First-principles data

When TiPtAl2 (P4/mmm) is calculated with MACE-MPA-0 (machine-learned potential), the formation energy is -0.7 eV per atom. We ran HSE06 on CsIF (I4/mmm) and found that its formation energy is -1.9 eV per atom. When tetragonal La$_2$Zn$_5$Ga$_3$ (P$\bar{4}$m2) is calculated with r2SCAN, the formation energy is -0.5 eV per atom. We ran r2SCAN on hexagonal CuAg$_6$Sb$_2$ (P$\bar{6}$2m) and found that its formation energy is 0.2 eV per atom. We ran SCAN on monoclinic K$_4$ThS$_4$ (C2/m) (remark: doubtful: it includes the strain energy of another functional's geometry) and found that its formation energy is -1.7 eV per atom. We ran rev-vdW-DF2 on rhombohedral Li$_2$TeBr$_6$ (R$\bar{3}$) and found that its formation energy is -1.2 eV per atom. When orthorhombic CuSbTe (Pmn2$_1$) is calculated with LDA (remark: doubtful: it includes the strain energy of another functional's geometry), the formation energy is 0.0 eV per atom. We ran PET-OMAD-S (machine-learned potential) on hexagonal Ge$_3$Si$_3$N$_8$ (P$\bar{6}$) and found that its formation energy is -0.7 eV per atom. We ran r2SCAN on rhombohedral WTi$_5$ZrN$_7$ (R3m) (remark: doubtful: it includes the strain energy of another functional's geometry) and found that its formation energy is -1.7 eV per atom. When tetragonal LaFeGa$_5$ (P4/mmm) is calculated with PBEsol (remark: not the ground state; doubtful), the formation energy is -0.4 eV per atom. We ran PET-OMat-S (machine-learned potential) on tetragonal La$_2$Ni$_3$MnGe$_4$ (P$\bar{4}$m2) and found that its formation energy is -0.6 eV per atom. We ran AM05 on orthorhombic MgCdZnHgTe$_4$ (Pmm2) and found that its formation energy is -0.4 eV per atom.